Within LC-ωPBE-D3(BJ)/SMD//B3LYP-D4, the aqueous-phase attack of the HF$_{2}$⁻ ion that cleaves the Si–N bond of Si(NHSiH$_{3}$)F$_{2}$-NHSiH$_{3}$ (a cluster representing silicon nitride) (3 extra explicit H2O, [etchant] = 1 M, associative pathway) (remark: this method missed its lab check) is found to have a Gibbs energy of the reactant complex relative to the separated reactants (25 °C) of 32.3 kJ/mol, a Gibbs energy of the first transition state relative to the separated reactants (Si-F forms, 25 °C) of 35.4 kJ/mol, a Gibbs energy of the first intermediate relative to the separated reactants (adduct, 25 °C) of 2.3 kJ/mol, a Gibbs energy of the second transition state relative to the separated reactants (2 H transfers, 25 °C) of 19.0 kJ/mol, a Gibbs energy of the second intermediate relative to the separated reactants (adduct, 25 °C) of 9.0 kJ/mol and a Gibbs energy of the third transition state relative to the separated reactants (Si-F forms, 25 °C) of 23.8 kJ/mol. Within LC-ωPBE-D3(BJ)/SMD//B3LYP-D4, Si–Br cleavage of SiH$_{3}$-Br by F⁻ (in water) (3 extra explicit H2O, [etchant] = 1 M, associative pathway) (remark: this method missed its lab check) is found to have a Gibbs energy of the reactant complex relative to the separated reactants (25 °C) of 30.8 kJ/mol, a Gibbs energy of the intermediate relative to the separated reactants (adduct, 25 °C) of -25.3 kJ/mol and a Gibbs energy of the product complex relative to the separated reactants (25 °C) of -44.2 kJ/mol. the aqueous cleavage of the Si-Cl bond of Si(OSiH3)3-Cl (a cluster model of SiO2 with leftover Cl) by acid hydrolysis with H3O⁺ (3 extra explicit H2O, [etchant] = 1 M, associative pathway) was studied in LC-ωPBE-D3(BJ)/SMD//B3LYP-D4 (remark: this method missed its lab check; probably too high, as the hydronium must stay beside the bond), where its Gibbs energy of the reactant complex relative to the separated reactants (25 °C) equals 43.4 kJ/mol, its Gibbs energy of the first transition state relative to the separated reactants (Si-O forms, 25 °C) equals 82.5 kJ/mol, its Gibbs energy of the intermediate relative to the separated reactants (adduct, 25 °C) equals 77.3 kJ/mol, its Gibbs energy of the second transition state relative to the separated reactants (Si-Cl breaks and H transfer, 25 °C) equals 82.7 kJ/mol and its Gibbs energy of the product complex relative to the separated reactants (25 °C) equals 49.2 kJ/mol. Within ωB97M-V/SMD//B3LYP-D4, the aqueous cleavage of the Sn-O bond of Sn(CH3)(OH)2-OSn(OH)2CH3 (a cluster model of a tin-oxo resist) by HBr (3 further explicit waters, etchant at 1 mol/L, its parts already together, a path on which the metal first binds the new group) (remark: this method missed its lab check; includes the metal's uptake of water; the metal may hold too few waters; forms with a further bridge, which can be much lower, were left out) is found to have a Gibbs energy of the reactant complex relative to the separated reactants (25 °C) of -40.1 kJ/mol, a Gibbs energy of the first transition state relative to the separated reactants (Sn-Br forms, 25 °C) of -22.3 kJ/mol, a Gibbs energy of the intermediate relative to the separated reactants (with the bond whole and a new group other than water on the metal, 25 °C) of -63.9 kJ/mol and a Gibbs energy of the product complex relative to the separated reactants (25 °C) of -40.0 kJ/mol. Within PBE0-D3(BJ)/SMD//B3LYP-D4, Ge–Ge bond scission by HF$_{2}$⁻ in water for the germanium model cluster Ge(GeH$_{3}$)(OH)$_{2}$–GeH$_{3}$ (3 extra explicit H2O, [etchant] = 1 M, associative pathway) (remark: this method missed its lab check) is found to have a Gibbs energy of the reactant complex relative to the separated reactants (25 °C) of 14.8 kJ/mol, a Gibbs energy of the first transition state relative to the separated reactants (Ge-F forms, 25 °C) of 53.1 kJ/mol, a Gibbs energy of the intermediate relative to the separated reactants (adduct, 25 °C) of 48.9 kJ/mol, a Gibbs energy of the second transition state relative to the separated reactants (Ge-Ge breaks and H transfer, 25 °C) of 135.2 kJ/mol and a Gibbs energy of the product complex relative to the separated reactants (25 °C) of 11.0 kJ/mol. Within r2SCAN-D4/SMD//B3LYP-D4, the aqueous cleavage of the Si-O bond of Si(OH)2-O in the ring Si(OH)2O(Si(OH)2O)2 (a cluster model of strained SiO2) by acid hydrolysis with H3O⁺ (3 extra explicit H2O, [etchant] = 1 M, associative pathway) (remark: this method missed its lab check; probably too high, as the hydronium must stay beside the bond) is found to have a Gibbs energy of the reactant complex relative to the separated reactants (25 °C) of 15.8 kJ/mol, a Gibbs energy of the first transition state relative to the separated reactants (Si-O forms, 25 °C) of 69.5 kJ/mol, a Gibbs energy of the first intermediate relative to the separated reactants (adduct, 25 °C) of 58.6 kJ/mol, a Gibbs energy of the second transition state relative to the separated reactants (H transfer, 25 °C) of 78.2 kJ/mol, a Gibbs energy of the second intermediate relative to the separated reactants (adduct, 25 °C) of 82.6 kJ/mol and a Gibbs energy of the third transition state relative to the separated reactants (Si-O breaks and H transfer, 25 °C) of 86.0 kJ/mol. the aqueous cleavage of the Si-O bond of Si(OH)3-OCH3 (a cluster model of deposited SiO2) by HF2⁻ (3 extra explicit H2O, [etchant] = 1 M, associative pathway) was studied in ωB97M-V/SMD//B3LYP-D4 (remark: this method missed its lab check), where its Gibbs energy of the reactant complex relative to the separated reactants (25 °C) equals 6.8 kJ/mol, its Gibbs energy of the first transition state relative to the separated reactants (Si-F forms and H transfer, 25 °C) equals 38.7 kJ/mol, its Gibbs energy of the first intermediate relative to the separated reactants (adduct, 25 °C) equals 21.1 kJ/mol, its Gibbs energy of the second transition state relative to the separated reactants (H transfer, 25 °C) equals 54.4 kJ/mol, its Gibbs energy of the second intermediate relative to the separated reactants (adduct, 25 °C) equals 13.6 kJ/mol and its Gibbs energy of the third transition state relative to the separated reactants (Si-O breaks, 25 °C) equals 16.1 kJ/mol. Within DLPNO-CCSD(T)/CBS//B3LYP-D4 plus ωB97M-V/SMD solvation, Ge-H bond cleavage in GeH(SiH$_{3}$)$_{2}$-H (SiGe cluster model) by aqueous OH⁻ (direct mechanism with no adduct intermediate, 3 additional explicit waters, etchant concentration 1 mol/L) (remark: this method missed its lab check) is found to have a Gibbs energy of the reactant complex relative to the separated reactants (25 °C) of 35.8 kJ/mol, a Gibbs energy of the transition state relative to the separated reactants (Ge-O forms, Ge-H breaks and H transfer, 25 °C) of 139.5 kJ/mol and a Gibbs energy of the product complex relative to the separated reactants (25 °C) of 23.8 kJ/mol. Within ωB97M-V/C-PCM//B3LYP-D4, the aqueous cleavage of the Ge-Si bond of GeH2(SiH3)-SiH3 (a cluster model of SiGe) by NH2O⁻ (3 further explicit waters, etchant at 1 mol/L, direct path with no adduct) (remark: this method missed its lab check) is found to have a Gibbs energy of the reactant complex relative to the separated reactants (25 °C) of 37.5 kJ/mol, a Gibbs energy of the intermediate relative to the separated reactants (with the bond broken and a new group on the center, 25 °C) of 95.1 kJ/mol, a Gibbs energy of the second transition state relative to the separated reactants (Ge-O forms and H transfer, 25 °C) of 117.2 kJ/mol and a Gibbs energy of the product complex relative to the separated reactants (25 °C) of 24.1 kJ/mol. Within r2SCAN-D4/SMD//B3LYP-D4, the cleavage of the Ge–O bond by HF in water for the GeF$_{3}$-OSiH$_{3}$ cluster model of oxidized SiGe (3 extra explicit H2O, [etchant] = 1 M, associative pathway) (remark: this method missed its lab check) is found to have a Gibbs energy of the reactant complex relative to the separated reactants (25 °C) of 32.1 kJ/mol, a Gibbs energy of the first intermediate relative to the separated reactants (adduct, 25 °C) of -21.7 kJ/mol, a Gibbs energy of the second transition state relative to the separated reactants (Ge-F forms and H transfer, 25 °C) of -4.9 kJ/mol, a Gibbs energy of the second intermediate relative to the separated reactants (adduct, 25 °C) of -52.3 kJ/mol, a Gibbs energy of the third intermediate relative to the separated reactants (adduct, 25 °C) of -59.1 kJ/mol and a Gibbs energy of the fourth intermediate relative to the separated reactants (adduct, 25 °C) of -36.4 kJ/mol. HF$_{2}$⁻-mediated Si–O bond scission in the SiO$_{2}$ model cluster SiF$_{3}$-OSi(OH)F$_{2}$ in water (3 extra explicit H2O, [etchant] = 1 M, associative pathway) was studied in ωB97M-V/SMD//B3LYP-D4 (remark: this method missed its lab check), where its Gibbs energy of the reactant complex relative to the separated reactants (25 °C) equals 11.9 kJ/mol, its Gibbs energy of the first transition state relative to the separated reactants (Si-F forms and 2 H transfers, 25 °C) equals 12.4 kJ/mol, its Gibbs energy of the first intermediate relative to the separated reactants (adduct, 25 °C) equals -38.3 kJ/mol, its Gibbs energy of the second transition state relative to the separated reactants (Si-F forms and H transfer, 25 °C) equals -25.1 kJ/mol, its Gibbs energy of the second intermediate relative to the separated reactants (adduct, 25 °C) equals -52.0 kJ/mol and its Gibbs energy of the third transition state relative to the separated reactants (Si-O breaks and H transfer, 25 °C) equals -49.7 kJ/mol. Within LC-ωPBE-D3(BJ)/SMD//B3LYP-D4, the wet-chemical oxidation of the Si-Ge bond in native-oxide-capped SiGe (Si(OSiH$_{3}$)$_{3}$-GeH$_{3}$ cluster) by aqueous PAA (peracetic acid) (stepwise oxidative pathway, 1 M etchant, 3 added explicit waters) (remark: this method missed its lab check) is found to have a Gibbs energy of the reactant complex relative to the separated reactants (25 °C) of 24.1 kJ/mol, a Gibbs energy of the intermediate relative to the separated reactants (adduct, 25 °C) of 80.1 kJ/mol, a Gibbs energy of the second transition state relative to the separated reactants (Ge-O forms, Si-Ge breaks, O-O breaks and 2 H transfers, 25 °C) of 100.4 kJ/mol and a Gibbs energy of the product complex relative to the separated reactants (25 °C) of -452.0 kJ/mol. Within ωB97M-V/C-PCM//B3LYP-D4, the aqueous cleavage of the Si-O bond of Si(CH(CH3)2)(OH)2-OSiH3 (a cluster model of a low-k film or a silane's monolayer) by water (helped by H3PO4) (3 extra explicit H2O, [etchant] = 1 M, associative pathway) (remark: this method missed its lab check) is found to have a Gibbs energy of the reactant complex relative to the separated reactants (25 °C) of 11.1 kJ/mol, a Gibbs energy of the first transition state relative to the separated reactants (Si-O forms and H transfer, 25 °C) of 111.1 kJ/mol, a Gibbs energy of the intermediate relative to the separated reactants (adduct, 25 °C) of 103.8 kJ/mol and a Gibbs energy of the product complex relative to the separated reactants (25 °C) of 57.7 kJ/mol. the aqueous cleavage of the Ge-O bond of Ge(OH)3-OSiH3 (a cluster model of SiGe's oxide) by two HF (associative reaction path, 1 M etchant as a preformed complex, 3 added explicit waters) was studied in ωB97M-V/SMD//B3LYP-D4 (remark: this method missed its lab check), where its Gibbs energy of the reactant complex relative to the separated reactants (25 °C) equals 31.2 kJ/mol, its Gibbs energy of the first transition state relative to the separated reactants (Ge-F forms and H transfer, 25 °C) equals 38.9 kJ/mol, its Gibbs energy of the first intermediate relative to the separated reactants (adduct, 25 °C) equals 20.4 kJ/mol, its Gibbs energy of the second transition state relative to the separated reactants (2 H transfers, 25 °C) equals 26.3 kJ/mol, its Gibbs energy of the second intermediate relative to the separated reactants (adduct, 25 °C) equals 2.8 kJ/mol and its Gibbs energy of the third transition state relative to the separated reactants (Ge-F forms and H transfer, 25 °C) equals 36.8 kJ/mol. the reaction in which the F⁻ anion splits the Si–O bond of Si(OH)$_{3}$–OHf(OH)$_{3}$ (a cluster model of hafnium silicate) in water (3 extra explicit H2O, [etchant] = 1 M, associative pathway) was studied in PBE0-D3(BJ)/SMD//B3LYP-D4 (remark: this method missed its lab check; includes the metal's uptake of water; the metal may hold too few waters; forms with a further bridge, which can be much lower, were left out), where its Gibbs energy of the reactant complex relative to the separated reactants (25 °C) equals -36.3 kJ/mol, its Gibbs energy of the first transition state relative to the separated reactants (Si-F forms, 25 °C) equals 34.7 kJ/mol, its Gibbs energy of the intermediate relative to the separated reactants (adduct, 25 °C) equals -0.2 kJ/mol, its Gibbs energy of the second transition state relative to the separated reactants (Si-O breaks, 25 °C) equals 16.5 kJ/mol and its Gibbs energy of the product complex relative to the separated reactants (25 °C) equals -12.7 kJ/mol. OH⁻-mediated Ge–O bond scission in the GeO$_{2}$ model cluster Ge(OH)F$_{2}$-OGe(OH)$_{3}$ in water (3 extra explicit H2O, [etchant] = 1 M, associative pathway) was studied in ωB97M-V/C-PCM//B3LYP-D4 (remark: this method missed its lab check), where its Gibbs energy of the reactant complex relative to the separated reactants (25 °C) equals -51.1 kJ/mol, its Gibbs energy of the first intermediate relative to the separated reactants (adduct, 25 °C) equals -22.6 kJ/mol, its Gibbs energy of the second intermediate relative to the separated reactants (adduct, 25 °C) equals -40.4 kJ/mol, its Gibbs energy of the third intermediate relative to the separated reactants (adduct, 25 °C) equals -122.8 kJ/mol, its Gibbs energy of the fourth transition state relative to the separated reactants (Ge-O forms, 25 °C) equals -86.6 kJ/mol and its Gibbs energy of the fourth intermediate relative to the separated reactants (adduct, 25 °C) equals -92.8 kJ/mol. the aqueous-phase attack of the HF$_{2}$⁻ ion that cleaves the Si–N bond of Si(NHSiH$_{3}$)$_{2}$(NH$_{2}$)-NHSiH$_{3}$ (a cluster representing silicon nitride) (3 extra explicit H2O, [etchant] = 1 M, associative pathway) was studied in ωB97M-V/SMD//B3LYP-D4 (remark: this method missed its lab check), where its Gibbs energy of the reactant complex relative to the separated reactants (25 °C) equals 20.8 kJ/mol, its Gibbs energy of the first transition state relative to the separated reactants (Si-F forms, 25 °C) equals 32.1 kJ/mol, its Gibbs energy of the first intermediate relative to the separated reactants (adduct, 25 °C) equals -34.3 kJ/mol, its Gibbs energy of the second transition state relative to the separated reactants (2 H transfers, 25 °C) equals 45.5 kJ/mol, its Gibbs energy of the second intermediate relative to the separated reactants (adduct, 25 °C) equals 45.0 kJ/mol and its Gibbs energy of the third intermediate relative to the separated reactants (adduct, 25 °C) equals 10.2 kJ/mol. the reaction of H$_{2}$O$_{2}$ with Ti(OH)$_{3}$–OTi(OH)$_{3}$ (model compound for TiO$_{2}$) in water that cleaves the Ti–O linkage but not the reagent's O–O bond (1 M etchant, 3 more waters treated explicitly, bond from the metal to the incoming group forms first) was studied in ωB97M-V/SMD//B3LYP-D4 (remark: this method missed its lab check; includes the metal's uptake of water; the metal may hold too few waters; forms with a further bridge, which can be much lower, were left out), where its Gibbs energy of the reactant complex relative to the separated reactants (25 °C) equals 12.1 kJ/mol, its Gibbs energy of the first transition state relative to the separated reactants (Ti-O forms, 25 °C) equals 21.1 kJ/mol, its Gibbs energy of the first intermediate relative to the separated reactants (with the bond whole and a new group other than water on the metal, 25 °C) equals 13.1 kJ/mol, its Gibbs energy of the second transition state relative to the separated reactants (2 H transfers, 25 °C) equals 61.9 kJ/mol, its Gibbs energy of the second intermediate relative to the separated reactants (with the bond whole and a new group other than water on the metal, 25 °C) equals -3.2 kJ/mol and its Gibbs energy of the third transition state relative to the separated reactants (Ti-O forms and H transfer, 25 °C) equals 8.1 kJ/mol. Within LC-ωPBE-D3(BJ)/SMD//B3LYP-D4, H$_{3}$PO$_{4}$-mediated Si–O bond scission in the SiO$_{2}$ model cluster Si(OSiH$_{3}$)(OH)F-OSiH$_{3}$ in water (3 extra explicit H2O, [etchant] = 1 M, associative pathway) (remark: this method missed its lab check) is found to have a Gibbs energy of the reactant complex relative to the separated reactants (25 °C) of 9.6 kJ/mol, a Gibbs energy of the first intermediate relative to the separated reactants (adduct, 25 °C) of 36.6 kJ/mol, a Gibbs energy of the second transition state relative to the separated reactants (H transfer, 25 °C) of 49.9 kJ/mol, a Gibbs energy of the second intermediate relative to the separated reactants (adduct, 25 °C) of 51.2 kJ/mol, a Gibbs energy of the third transition state relative to the separated reactants (Si-O breaks, 25 °C) of 54.9 kJ/mol and a Gibbs energy of the product complex relative to the separated reactants (25 °C) of 29.3 kJ/mol. Within ωB97M-V/C-PCM//B3LYP-D4, the aqueous cleavage of the Si-N bond of SiF3-NHSiH3 (a cluster model of silicon nitride) by HF2⁻ (no further explicit waters, etchant at 1 mol/L, associative path) (remark: this method missed its lab check; with so few waters the separated reactants lie too high, so the etchant seems too reactive) is found to have a Gibbs energy of the reactant complex relative to the separated reactants (25 °C) of 10.9 kJ/mol, a Gibbs energy of the first transition state relative to the separated reactants (Si-F forms, 25 °C) of 15.6 kJ/mol, a Gibbs energy of the first intermediate relative to the separated reactants (adduct, 25 °C) of -35.0 kJ/mol, a Gibbs energy of the second transition state relative to the separated reactants (Si-F forms and H transfer, 25 °C) of 7.5 kJ/mol, a Gibbs energy of the second intermediate relative to the separated reactants (adduct, 25 °C) of -98.7 kJ/mol and a Gibbs energy of the product complex relative to the separated reactants (25 °C) of -78.0 kJ/mol. Within r2SCAN-D4/SMD//B3LYP-D4, the SiH$_{2}$(NH$_{2}$)–NHSiH$_{3}$ + HF reaction in water (Si–N cleavage, cluster model of H-rich nitride or polysilazane) (3 extra explicit H2O, [etchant] = 1 M, associative pathway) (remark: this method missed its lab check) is found to have a Gibbs energy of the reactant complex relative to the separated reactants (25 °C) of 6.5 kJ/mol, a Gibbs energy of the first transition state relative to the separated reactants (Si-F forms, 25 °C) of 14.6 kJ/mol, a Gibbs energy of the first intermediate relative to the separated reactants (adduct, 25 °C) of -43.2 kJ/mol, a Gibbs energy of the second transition state relative to the separated reactants (Si-O forms and 2 H transfers, 25 °C) of 6.3 kJ/mol, a Gibbs energy of the second intermediate relative to the separated reactants (adduct, 25 °C) of -47.1 kJ/mol and a Gibbs energy of the product complex relative to the separated reactants (25 °C) of -73.8 kJ/mol. Within LC-ωPBE-D3(BJ)/SMD//B3LYP-D4, the attack of an F⁻ ion on Ge(GeH$_{3}$)$_{3}$–H (a cluster mimicking germanium) with Ge–H bond cleavage under aqueous conditions (direct mechanism with no adduct intermediate, 3 additional explicit waters, etchant concentration 1 mol/L) (remark: this method missed its lab check) is found to have a Gibbs energy of the reactant complex relative to the separated reactants (25 °C) of 33.5 kJ/mol, a Gibbs energy of the transition state relative to the separated reactants (Ge-F forms, Ge-H breaks and H transfer, 25 °C) of 183.6 kJ/mol and a Gibbs energy of the product complex relative to the separated reactants (25 °C) of 78.5 kJ/mol. Within PBE0-D3(BJ)/SMD//B3LYP-D4, the Si–N bond-breaking reaction between OH⁻ and Si(NH$_{2}$)$_{2}$-NH in the Si3N4 model ring Si(NH$_{2}$)$_{2}$NH(SiH$_{2}$NH) under aqueous conditions (3 extra explicit H2O, [etchant] = 1 M, associative pathway) (remark: this method missed its lab check) is found to have a Gibbs energy of the reactant complex relative to the separated reactants (25 °C) of 26.2 kJ/mol, a Gibbs energy of the first transition state relative to the separated reactants (Si-O forms and H transfer, 25 °C) of 57.2 kJ/mol, a Gibbs energy of the intermediate relative to the separated reactants (adduct, 25 °C) of 10.0 kJ/mol, a Gibbs energy of the second transition state relative to the separated reactants (Si-N breaks and H transfer, 25 °C) of 12.4 kJ/mol and a Gibbs energy of the product complex relative to the separated reactants (25 °C) of -83.0 kJ/mol. the reaction Si(SiH$_{3}$)$_{2}$(OH)-SiH$_{3}$ + HCl (Si-Si cleavage, aqueous, Si cluster model) (3 extra explicit H2O, [preassociated etchant] = 1 M, direct route, no adduct) was studied in PBE0-D3(BJ)/SMD//B3LYP-D4 (remark: this method missed its lab check), where its Gibbs energy of the reactant complex relative to the separated reactants (25 °C) equals 9.9 kJ/mol, its Gibbs energy of the transition state relative to the separated reactants (Si-Cl forms, Si-Si breaks and 2 H transfers, 25 °C) equals 122.1 kJ/mol and its Gibbs energy of the product complex relative to the separated reactants (25 °C) equals -34.3 kJ/mol. Within ωB97M-V/C-PCM//B3LYP-D4, the aqueous cleavage of the Ge-Si bond of Ge(SiH3)3-SiH3 (a cluster model of SiGe) by HF2⁻ (3 further explicit waters, etchant at 1 mol/L, direct path with no adduct) (remark: this method missed its lab check) is found to have a Gibbs energy of the reactant complex relative to the separated reactants (25 °C) of 37.3 kJ/mol, a Gibbs energy of the transition state relative to the separated reactants (Si-F forms, Ge-F forms, Ge-Si breaks and H transfer, 25 °C) of 185.1 kJ/mol and a Gibbs energy of the product complex relative to the separated reactants (25 °C) of 42.8 kJ/mol. Within DLPNO-CCSD(T)/CBS//B3LYP-D4 plus ωB97M-V/SMD solvation, the aqueous cleavage of the Ge-Si bond of GeH2(OH)-SiH3 (a cluster model of SiGe) by F⁻ (3 further explicit waters, etchant at 1 mol/L, associative path) (remark: this method missed its lab check) is found to have a Gibbs energy of the reactant complex relative to the separated reactants (25 °C) of 31.5 kJ/mol, a Gibbs energy of the first intermediate relative to the separated reactants (adduct, 25 °C) of 55.0 kJ/mol, a Gibbs energy of the second intermediate relative to the separated reactants (with the bond broken and a new group on the center, 25 °C) of 136.1 kJ/mol, a Gibbs energy of the third intermediate relative to the separated reactants (with the bond broken and a new group on the center, 25 °C) of 146.1 kJ/mol, a Gibbs energy of the fourth transition state relative to the separated reactants (H transfer, 25 °C) of 157.5 kJ/mol and a Gibbs energy of the product complex relative to the separated reactants (25 °C) of 33.9 kJ/mol. Within ωB97M-V/SMD//B3LYP-D4, H$_{2}$SO$_{4}$-mediated Ta–O bond scission in the Ta$_{2}$O$_{5}$ model cluster TaO(OH)$_{2}$-OTaO(OH)$_{2}$ in water (3 additional explicit water molecules, 1 M preassociated etchant, incoming ligand binds to the metal first) (remark: this method missed its lab check; includes the metal's uptake of water; the metal may hold too few waters; forms with a further bridge, which can be much lower, were left out) is found to have a Gibbs energy of the reactant complex relative to the separated reactants (25 °C) of -104.0 kJ/mol, a Gibbs energy of the first transition state relative to the separated reactants (Ta-O forms and H transfer, 25 °C) of -93.4 kJ/mol, a Gibbs energy of the first intermediate relative to the separated reactants (with the bond whole and a new group other than water on the metal, 25 °C) of -141.8 kJ/mol, a Gibbs energy of the second transition state relative to the separated reactants (H transfer, 25 °C) of -106.2 kJ/mol, a Gibbs energy of the second intermediate relative to the separated reactants (with the bond whole and a new group other than water on the metal, 25 °C) of -112.3 kJ/mol and a Gibbs energy of the third intermediate relative to the separated reactants (with the bond whole and a new group other than water on the metal, 25 °C) of -88.1 kJ/mol. Si–Ge bond cleavage by aqueous OH⁻ in Si(OSiH$_{3}$)$_{3}$-GeH$_{3}$ (a cluster model of SiGe beneath its native oxide) (3 extra explicit H2O, [etchant] = 1 M, associative pathway) was studied in LC-ωPBE-D3(BJ)/SMD//B3LYP-D4 (remark: this method missed its lab check), where its Gibbs energy of the reactant complex relative to the separated reactants (25 °C) equals 38.3 kJ/mol, its Gibbs energy of the first transition state relative to the separated reactants (Si-O forms, 25 °C) equals 52.0 kJ/mol, its Gibbs energy of the first intermediate relative to the separated reactants (adduct, 25 °C) equals 7.9 kJ/mol, its Gibbs energy of the second transition state relative to the separated reactants (Si-Ge breaks, 25 °C) equals 27.9 kJ/mol, its Gibbs energy of the second intermediate relative to the separated reactants (with the bond broken and a new group on the center, 25 °C) equals -17.4 kJ/mol and its Gibbs energy of the third transition state relative to the separated reactants (H transfer, 25 °C) equals -12.6 kJ/mol. Within PBE0-D3(BJ)/SMD//B3LYP-D4, Si-N bond breaking by 2 HF (aqueous, Si3N4 cluster model Si(OH)$_{3}$-N(SiH$_{3}$)$_{2}$) (associative reaction path, 1 M etchant as a preformed complex, 3 added explicit waters) (remark: this method missed its lab check) is found to have a Gibbs energy of the reactant complex relative to the separated reactants (25 °C) of 23.8 kJ/mol, a Gibbs energy of the first transition state relative to the separated reactants (Si-F forms, 25 °C) of 66.8 kJ/mol, a Gibbs energy of the first intermediate relative to the separated reactants (adduct, 25 °C) of 39.7 kJ/mol, a Gibbs energy of the second intermediate relative to the separated reactants (adduct, 25 °C) of 29.6 kJ/mol, a Gibbs energy of the third transition state relative to the separated reactants (H transfer, 25 °C) of 56.7 kJ/mol and a Gibbs energy of the third intermediate relative to the separated reactants (adduct, 25 °C) of 44.0 kJ/mol. Within PBE0-D3(BJ)/SMD//B3LYP-D4, HF-induced Si-Br cleavage in Si(SiH$_{3}$)$_{3}$-Br (halogen-etched Si cluster model, aqueous) (1 further explicit water, etchant at 1 mol/L, associative path) (remark: this method missed its lab check) is found to have a Gibbs energy of the reactant complex relative to the separated reactants (25 °C) of 33.9 kJ/mol, a Gibbs energy of the first transition state relative to the separated reactants (Si-F forms and H transfer, 25 °C) of 41.9 kJ/mol, a Gibbs energy of the intermediate relative to the separated reactants (adduct, 25 °C) of 42.3 kJ/mol and a Gibbs energy of the product complex relative to the separated reactants (25 °C) of 31.0 kJ/mol. Within ωB97M-V/SMD//B3LYP-D4, the aqueous cleavage of the Si-Si bond of Si(OH)3-SiH3 (a cluster model of silicon) by water (4 further explicit waters, in pure water, associative path) (remark: this method missed its lab check) is found to have a Gibbs energy of the reactant complex relative to the separated reactants (25 °C) of 12.5 kJ/mol, a Gibbs energy of the intermediate relative to the separated reactants (adduct, 25 °C) of 52.4 kJ/mol, a Gibbs energy of the second transition state relative to the separated reactants (Si-Si breaks and 2 H transfers, 25 °C) of 92.8 kJ/mol and a Gibbs energy of the product complex relative to the separated reactants (25 °C) of -98.6 kJ/mol. Within r2SCAN-D4/SMD//B3LYP-D4, the aqueous cleavage of the Si-O bond of SiF3-OB(OH)3⁻ (a cluster model of borosilicate glass) by water (model with 3 extra explicit waters, reacting associatively in pure water) (remark: this method missed its lab check) is found to have a Gibbs energy of the reactant complex relative to the separated reactants (25 °C) of 3.9 kJ/mol, a Gibbs energy of the first transition state relative to the separated reactants (Si-O forms, 25 °C) of 19.6 kJ/mol, a Gibbs energy of the first intermediate relative to the separated reactants (adduct, 25 °C) of 11.8 kJ/mol, a Gibbs energy of the second intermediate relative to the separated reactants (adduct, 25 °C) of -9.8 kJ/mol, a Gibbs energy of the third transition state relative to the separated reactants (H transfer, 25 °C) of 5.9 kJ/mol and a Gibbs energy of the third intermediate relative to the separated reactants (adduct, 25 °C) of -0.6 kJ/mol.